When post-perovskite magnesium metagermanate ((001)-plane biaxial strain: +0.5%) is calculated with optB88-vdW, the conduction-band effective mass is 0.28 mₑ.
When PbSnO₂ (lead tin oxide) (Pmmn, no. 59) is calculated with rev-vdW-DF2, the ΔHf is -1.15 eV atom⁻¹.
When Tl₂SnCl₆ (thallium hexachlorostannate) (Fm3̄m, no. 225) ((001)-plane biaxial strain: -1.5%) is calculated with LDA, the strain energy is 1.444 meV/atom and the mean biaxial stress (tension positive) is -0.655 GPa.
When SrHSeBr (Cmc2₁, no. 36) (keeping the BaHSeBr lattice) is calculated with r²SCAN, the average nearest-neighbor distance is 2.289 Å and the ⟨d⟩ from the Sr site to its 13 NNs is 3.629 Å.
We ran PET-MAD-S 1.6 (machine-learned potential) on the Nb-W-Al compound NbW₂Al₅ (P4/mmm, no. 123) and found that its lowest optical phonon frequency at Γ (imaginary shown as negative) is 71.72 1/cm.
When Zr6SiAs2 (P-62m) is calculated with r²SCAN, the bulk elastic modulus is 134 GPa.
When MgLa₃N (magnesium lanthanum nitride) (Pmmm, no. 47) (-3% biaxial strain parallel to (010), zero out-of-plane strain) is calculated with HSE12s, the density of states within about 0.2 eV of the Fermi energy is 0.872 states/eV per atom, the strain energy is 14.89 meV/atom and the mean biaxial stress (tension positive) is -2.916 GPa.
We ran PBEsol on IrPt (I41/amd) and found that its C13 is 251.9 GPa, its C33 is 509.8 GPa, its C44 is 176.4 GPa, its polycrystalline Poisson's ratio ν (Hill average) is 0.301, its longitudinal sound velocity vl (polycrystalline) is 4.955 km s⁻¹ and its isotropic aggregate VS is 2.643 km s⁻¹.
When Ni₂SSe (P4̄m2, no. 115) is calculated with SevenNet-0 (machine-learned potential), the ΔHf is -0.39 eV atom⁻¹.
We ran r²SCAN on YLiO₂ (yttrium lithium oxide) (P6₃/mmc, no. 194) and found that its ΔHf is -3.12 eV atom⁻¹.
When Sr₃N₂ (tristrontium dinitride) (C2/m, no. 12) (+1.5% strain applied along the [100] axis) is calculated with r²SCAN, the cell parameter a is 16.18 Å, the lattice parameter b is 4.040 Å, the lattice constant c is 10.03 Å, the ρ_calc is 4.501 g/cc, the average nearest-neighbor distance is 2.563 Å and the minimum first-shell coordination distance d_min of N is 2.511 Å.
We ran rev-vdW-DF2 on HfNbPtS₆ (hafnium niobium platinum sulfide) (P3m1, no. 156) and found that its cell volume per atom is 20.0 A^3/atom.